First-principles data

Task: estimate the r²SCAN+U+rVV10 result for KVCl₄ (space group I4̄).
Answer: linear pressure coefficient of E_g 10.1 meV/GPa, calculated volume deformation potential of the band gap a_V -0.10 eV, volume scaling exponent of the magnetic moment 0.01 and bulk modulus under hydrostatic loading 9.6 GPa

Task: estimate the r2SCAN result for cubic struvite analogue CsMgAsO₄·6H₂O.
Answer: linear pressure coefficient of E_g 94.1 meV/GPa, calculated volume deformation potential of the band gap a_V -4.44 eV, calculated a_V (lowest direct gap) -4.95 eV and bulk modulus under hydrostatic loading 47.2 GPa